DFT results

Task: estimate the r2SCAN meta-GGA result for an O atom (bonded to 2 In and 1 Ga; 2.95 Å from the defect) at an O vacancy (charge 0; the missing O was bonded to 2 In and 1 Ga; nearest metals Ga at 1.5 Å, In at 1.7 Å, In at 2.7 Å, Ga at 3.1 Å and Ga at 3.2 Å) in amorphous In-Ga oxide (In:Ga = 1:1) (remark: not checked against measurements; a learned potential made the glass; with the core hole its sign may differ).
Answer: initial-state O 1s core-level binding energy shift relative to the O average in the defect-free film -0.06 eV and O 1s binding energy shift in the initial-state approximation, relative to the same atom without the defect 0.17 eV

Q: What does r2SCAN meta-GGA give for an O atom (bonded to 1 In, 2 Ga and 1 Zn; to 1 In, 1 Ga and 1 Zn without the defect; 3.43 Å from the defect) at an O vacancy (charge +2; the missing O was bonded to 3 In; nearest metals In at 2.2 Å, In at 2.3 Å, In at 2.4 Å, Zn at 2.8 Å and Ga at 3.4 Å) in amorphous InGaZnO4 (cooled at 3 K/ps) (remark: not checked against measurements; a learned potential made the glass; includes a lasting rearrangement of the glass; without the cell's charged background, about 0.2 eV higher per unit of positive charge; with the core hole its sign may differ)?
A: The initial-state O 1s core-level binding energy shift relative to the O average in the defect-free film is -0.42 eV and the O 1s binding energy shift in the initial-state approximation, relative to the same atom without the defect is -0.07 eV.

Q: What does r2SCAN meta-GGA give for an O atom (bonded to 1 In and 2 Ga; 3.92 Å from the defect) at interstitial H (charge -1; as H on metal; nearest metals Ga at 1.6 Å, In at 2.5 Å, Ga at 3.0 Å, Ga at 3.2 Å and Ga at 3.5 Å) in amorphous ternary oxide containing indium and gallium in a mole ratio of 1 to 5 (remark: not checked against measurements; a learned potential made the glass; usually not the lowest form at this charge; without the cell's charged background, about 0.2 eV higher per unit of positive charge; with the core hole its sign may differ)?
A: The initial-state O 1s core-level binding energy shift relative to the O average in the defect-free film is 0.59 eV and the O 1s binding energy shift in the initial-state approximation, relative to the same atom without the defect is -0.02 eV.

Q: What does r2SCAN meta-GGA give for an O atom (bonded to 3 In; 3.46 Å from the defect) at interstitial H (charge -1; as H on metal; nearest metals In at 1.8 Å, In at 1.9 Å, Zn at 2.9 Å, In at 3.0 Å and Zn at 3.4 Å) in amorphous ternary oxide containing indium and zinc in a mole ratio of 2 to 1 (remark: not checked against measurements; a learned potential made the glass; usually not the lowest form at this charge; without the cell's charged background, about 0.2 eV higher per unit of positive charge; with the core hole its sign may differ)?
A: The initial-state O 1s core-level binding energy shift relative to the O average in the defect-free film is -0.21 eV and the O 1s binding energy shift in the initial-state approximation, relative to the same atom without the defect is 0.10 eV.

Q: What does r2SCAN meta-GGA give for an O atom (bonded to 1 In and 2 Ga; to 2 In and 2 Ga without the defect; 2.95 Å from the defect) at interstitial H (charge -1; as a hydroxyl; nearest metals In at 2.5 Å, Zn at 2.6 Å, Ga at 2.6 Å, In at 2.6 Å and In at 3.0 Å) in amorphous oxide with a metal composition of In:Ga:Zn = 2:1:1 (remark: not checked against measurements; a learned potential made the glass; it may ionize in a larger cell; metals trap two of the electrons, and in HSE06 such forms are almost never as stable as charge +1; includes a lasting rearrangement of the glass; without the cell's charged background, about 0.2 eV higher per unit of positive charge; with the core hole its sign may differ)?
A: The initial-state O 1s core-level binding energy shift relative to the O average in the defect-free film is 0.41 eV and the O 1s binding energy shift in the initial-state approximation, relative to the same atom without the defect is -0.41 eV.

Q: What does r2SCAN meta-GGA give for an O atom (bonded to 2 Ga and 1 Zn; 3.00 Å from the defect) at an O vacancy (charge 0; the missing O was bonded to 3 Ga; nearest metals Ga at 1.5 Å, Ga at 1.7 Å, Ga at 2.7 Å, Zn at 3.1 Å and Zn at 3.2 Å) in amorphous ternary oxide containing gallium and zinc in a mole ratio of 1 to 1 (remark: not checked against measurements; a learned potential made the glass; with the core hole its sign may differ)?
A: The initial-state O 1s core-level binding energy shift relative to the O average in the defect-free film is 0.15 eV and the O 1s binding energy shift in the initial-state approximation, relative to the same atom without the defect is -0.26 eV.

Task: estimate the r2SCAN meta-GGA result for an O atom (bonded to 2 In and 1 Ga; 2.98 Å from the defect) at interstitial H (charge -1; as H on metal; nearest metals Ga at 1.6 Å, Ga at 2.9 Å, Ga at 3.1 Å, In at 3.2 Å and In at 3.2 Å) in amorphous oxide with a metal composition of In:Ga:Zn = 1:4:1 (remark: not checked against measurements; a learned potential made the glass; usually not the lowest form at this charge; includes a lasting rearrangement of the glass; without the cell's charged background, about 0.2 eV higher per unit of positive charge; with the core hole its sign may differ).
Answer: initial-state O 1s core-level binding energy shift relative to the O average in the defect-free film -0.29 eV and O 1s binding energy shift in the initial-state approximation, relative to the same atom without the defect 0.24 eV

Task: estimate the r2SCAN meta-GGA result for an O atom (bonded to 2 In and 1 Zn; to 3 In and 1 Zn without the defect; 2.17 Å from the defect) at an O vacancy (charge +2; the missing O was bonded to 3 In and 1 Zn; nearest metals Zn at 2.1 Å, In at 2.4 Å, In at 2.6 Å, In at 2.7 Å and Zn at 2.8 Å) in amorphous ternary oxide containing indium and zinc in a mole ratio of 1 to 1 (remark: not checked against measurements; a learned potential made the glass; without the cell's charged background, about 0.2 eV higher per unit of positive charge; with the core hole its sign may differ).
Answer: initial-state O 1s core-level binding energy shift relative to the O average in the defect-free film 0.24 eV and O 1s binding energy shift in the initial-state approximation, relative to the same atom without the defect 0.41 eV

Task: estimate the r2SCAN meta-GGA result for an O atom (bonded to 2 In and 1 Ga; 3.28 Å from the defect) at an O vacancy holding one H (charge +1; as H on metal; the missing O was bonded to 1 In and 2 Ga; nearest metals Ga at 2.1 Å, In at 2.3 Å, Ga at 2.7 Å, Ga at 3.3 Å and In at 3.5 Å) in amorphous ternary oxide containing indium and gallium in a mole ratio of 3 to 1 (remark: not checked against measurements; a learned potential made the glass; without the cell's charged background, about 0.2 eV higher per unit of positive charge; with the core hole its sign may differ).
Answer: initial-state O 1s core-level binding energy shift relative to the O average in the defect-free film -0.28 eV and O 1s binding energy shift in the initial-state approximation, relative to the same atom without the defect 0.03 eV

Task: estimate the r2SCAN meta-GGA result for an O atom (bonded to 2 Ga and 1 Zn; 3.17 Å from the defect) at interstitial H (charge +1; as a hydroxyl; nearest metals Zn at 2.2 Å, Zn at 2.4 Å, Zn at 2.5 Å, Ga at 2.7 Å and Zn at 2.9 Å) in amorphous Ga-Zn oxide (Ga:Zn = 2:1) (remark: not checked against measurements; a learned potential made the glass; without the cell's charged background, about 0.2 eV higher per unit of positive charge; with the core hole its sign may differ).
Answer: initial-state O 1s core-level binding energy shift relative to the O average in the defect-free film 0.35 eV and O 1s binding energy shift in the initial-state approximation, relative to the same atom without the defect 0.16 eV

Task: estimate the r2SCAN meta-GGA result for an O atom (bonded to 1 In and 3 Zn; 3.09 Å from the defect) at an O vacancy (charge +2; the missing O was bonded to 1 In and 3 Zn; nearest metals Zn at 1.8 Å, Zn at 2.4 Å, Zn at 2.5 Å, Zn at 2.9 Å and In at 3.2 Å) in amorphous oxide with a metal composition of In:Ga:Zn = 5:1:6 (remark: not checked against measurements; a learned potential made the glass; without the cell's charged background, about 0.2 eV higher per unit of positive charge; with the core hole its sign may differ).
Answer: initial-state O 1s core-level binding energy shift relative to the O average in the defect-free film 0.37 eV and O 1s binding energy shift in the initial-state approximation, relative to the same atom without the defect -0.06 eV

Q: What does r2SCAN meta-GGA give for an O atom (bonded to 2 Ga; 2.74 Å from the defect) at interstitial H (charge -1; as H on metal; nearest metals Ga at 1.6 Å, Ga at 2.5 Å, Ga at 2.8 Å, Ga at 3.0 Å and Ga at 3.3 Å) in amorphous ternary oxide containing gallium and zinc in a mole ratio of 5 to 1 (remark: not checked against measurements; a learned potential made the glass; usually not the lowest form at this charge; without the cell's charged background, about 0.2 eV higher per unit of positive charge; with the core hole its sign may differ)?
A: The initial-state O 1s core-level binding energy shift relative to the O average in the defect-free film is -1.10 eV and the O 1s binding energy shift in the initial-state approximation, relative to the same atom without the defect is -0.03 eV.

Q: What does r2SCAN meta-GGA give for an O atom (bonded to 2 In, 1 Ga and 1 Zn; 3.04 Å from the defect) at an O vacancy holding two H (charge +2; as one H on metal and a hydroxyl; the missing O was bonded to 2 In, 1 Ga and 1 Zn; nearest metals In at 1.6 Å, Ga at 2.4 Å, In at 2.5 Å, Zn at 2.8 Å and In at 3.7 Å) in amorphous oxide with a metal composition of In:Ga:Zn = 4:1:1 (remark: not checked against measurements; a learned potential made the glass; without the cell's charged background, about 0.2 eV higher per unit of positive charge; with the core hole its sign may differ)?
A: The initial-state O 1s core-level binding energy shift relative to the O average in the defect-free film is 0.17 eV and the O 1s binding energy shift in the initial-state approximation, relative to the same atom without the defect is -0.02 eV.

Task: estimate the r2SCAN meta-GGA result for an O atom (bonded to 3 In and 1 Ga; 2.86 Å from the defect) at an O vacancy (charge 0; the missing O was bonded to 4 In; nearest metals In at 1.7 Å, In at 2.3 Å, In at 2.6 Å, In at 2.7 Å and Ga at 3.4 Å) in amorphous oxide with a metal composition of In:Ga:Zn = 10:1:1 (remark: not checked against measurements; a learned potential made the glass; it may ionize in a larger cell; with the core hole its sign may differ).
Answer: initial-state O 1s core-level binding energy shift relative to the O average in the defect-free film 0.02 eV and O 1s binding energy shift in the initial-state approximation, relative to the same atom without the defect 0.21 eV

Task: estimate the r2SCAN meta-GGA result for an O atom (neighbours Ga at 1.83 Å (which has 4 O), Ga at 1.85 Å (4 O), In at 2.19 Å (6 O)) in amorphous oxide with a metal composition of In:Ga:Zn = 2:3:1 (quenched sample no. 1, free of defects) (remark: not checked against measurements; a learned potential made the glass).
Answer: initial-state O 1s core-level binding energy shift relative to the O average in the defect-free film 0.24 eV

Q: What does r2SCAN meta-GGA give for an O atom (bonded to 2 Ga and 1 Zn; 3.71 Å from the defect) at interstitial H (charge +1; as a hydroxyl; nearest metals Ga at 2.4 Å, In at 2.7 Å, In at 2.7 Å, Ga at 3.0 Å and Zn at 3.3 Å) in amorphous oxide with a metal composition of In:Ga:Zn = 1:3:2 (remark: not checked against measurements; a learned potential made the glass; without the cell's charged background, about 0.2 eV higher per unit of positive charge; with the core hole its sign may differ)?
A: The initial-state O 1s core-level binding energy shift relative to the O average in the defect-free film is 0.62 eV and the O 1s binding energy shift in the initial-state approximation, relative to the same atom without the defect is 0.07 eV.